DFT results

We ran r²SCAN+D3(BJ) on a two-dimensional crystal of ordered WS1.5Te0.5 (Pmn21, No. 31) (3 ML) and found that its cleavage energy is 0.56 J m-2.
When Fe6Co3PdNi2 (Cmmm, No. 65) is calculated with SevenNet-l3i5 (machine-learned potential), the ΔEf is -0.08 eV atom⁻¹.